First-principles data

Calculations on ordered Mg0.5Zn0.5Zr2(110) surface (P4/mmm, No. 123) (t_film = 8.9 Å) with SCAN+rVV10 yield a DOS near E_F (about ±0.2 eV) of 1.286 states/eV per atom.

Calculations on Mg3AuAg2(101) surface (P4/mmm, No. 123) (t_film = 9.3 Å) with HSE06 (remark: doubtful: it includes the strain energy of another functional's geometry) yield a surface energy of 1.1 J/m².

With PBEsol+DMFT, we obtain for Ga on the Al site in Mn3Co4Al (I4/mmm, No. 139) (on 1 of 4 sublattice sites) a max. long-lived d moment (PM state) of 3.297 Bohr magnetons and a largest equal-time local magnetic moment of any d shell of 3.507 Bohr magnetons.

With rev-vdW-DF2, we obtain for GeBiTe3 (P-31m, No. 162) an elastic constant C44 of 10.93 GPa, a maximum phonon frequency at Γ (simulation cell) of 277.2 cm⁻¹ and a Poisson's ratio (Voigt–Reuss–Hill average) of 0.260.

With HSEsol, we obtain for Rb2Sb2Al2O7(10-10) surface (P-3m1, No. 164) (t_film = 14.8 Å) an ionization energy of 4.6 eV.

Calculations on ZnAl4As4Se (R3m, No. 160) with GGA-PBEsol yield an electron band mass of 0.34 m0.

Calculations on Zr on the vanadium site in Ta2VMoC2 (P3m1, No. 156) (on 1 of 4 sublattice sites) with GGA-PBEsol (remark: doubtful: the average over energy may be far from the value at the Fermi level itself, and can even change the other way) yield a DOS near E_F (about ±0.4 eV) of 0.430 states/eV per atom.

With GGA-PBEsol, we obtain for Sr2LaCu9 (C2/m, No. 12) a DOS near E_F (about ±0.4 eV) of 0.530 states/eV per atom.

With rMS-RPBEl, we obtain for the (100) surface of In2GaAs3 (Cmc21) (12.3 Å film) an ionization energy of 4.9 eV.

With GGA-PBEsol, we obtain for ZrAuCu (I4mm, No. 107) a bulk modulus B of 155 GPa.

With HSE06, we obtain for CoNi4(110) surface (I4/m, No. 87) (t_film = 11.6 Å) a work function of 4.0 eV.

Calculations on LiBa2AgP2 (P-6m2, No. 187) with SevenNet-0+D3(BJ) (machine-learned potential) yield an isotropic shear modulus μ (Hill approximation) of 23.44 GPa, a VRH Young's modulus of 61.40 GPa, an elastic constant C11 of 97.52 GPa, an elastic constant C12 of 40.18 GPa, an elastic constant C13 of 35.44 GPa and an elastic constant C33 of 72.74 GPa.

Calculations on a neutral Cl interstitial in RbLiCl2 (P4/nmm) (32-atom cell) with GW (G0W0 from r²SCAN) yield a calculated ε(lowest unoccupied) − ε(highest occupied) of 3.501 eV.

With r²SCAN, we obtain for Cd on the Ti site in MoSi2-type Ti2Pd (on 1 of 18 sublattice sites) a substitution energy of 0.9 eV.

Calculations on Al substituting for Si (9-fold site) in Zr5Si3 (Fmmm) (1 in 12) with LDA (remark: doubtful: it includes the strain energy of another functional's geometry) yield a substitution energy of 1.5 eV.

Calculations on W on the In site (6-fold site) in In3S4 (I41/amd, No. 141) (on 1 of 12 sublattice sites) with HSE06 (remark: doubtful: it includes the strain energy of another functional's geometry) yield a substitution energy of 0.5 eV.

Calculations on BaAgSbSe3(001) surface (P21/m, No. 11) (t_film = 9.0 Å) with optPBE-vdW yield a CBM depth below vacuum of 4.1 eV.

With GGA-PBEsol, we obtain for Ni2Sn3 (P63/mmc, No. 194) (remark: without LO-TO splitting) a maximum zone-center phonon frequency (no LO-TO splitting) of 218 cm⁻¹.

With GGA-PBEsol, we obtain for the (010) surface of Y2RhSi2 (C2/m) (8.3 Å film) a calculated energy band gap of 0.0 eV.

With HSE06, we obtain for HfGeO4(100) surface (P-421m, No. 113) (t_film = 4.6 Å) an ionization energy of 8.9 eV.

Calculations on LaIr2SiGe (I212121) with SOGGA (remark: doubtful: it includes the strain energy of another functional's geometry) yield a formation energy of -0.9 eV/atom.

Calculations on a neutral N interstitial in In2Ga2AlN5 (Cm) (30-atom cell) with GGA-PBEsol yield a total spin moment m_s of the cell of 1.074 Bohr magnetons and a maximum atom-resolved spin moment of 0.253 Bohr magnetons.

With HSE06, we obtain for In substituting for Zn in CuZnGaSe3 (Cm) (1 in 6) (remark: doubtful: it includes the strain energy of another functional's geometry) a substitution energy of 1.6 eV.

With HSE06, we obtain for HfZrN2O (I4mm, No. 107) a calculated maximum gap around the Fermi energy of 2.838 eV and a calculated ε(lowest unoccupied) − ε(highest occupied) of 2.838 eV.